rev-vdW-DF2//r2SCAN+rVV10 predicts that EtOH adsorbed on bare anatase TiO2(001) (coverage 0.78 per nm², reacted: split into C2H5O (on Ti) and H (on O), 1 O-H bond opened) (remark: the real surface's reconstruction is left out; the surface is metastable, as it has a lower form; other products may be lower) has a reactive adsorption energy relative to the gas-phase molecule (negative = exothermic) of -2.17 eV.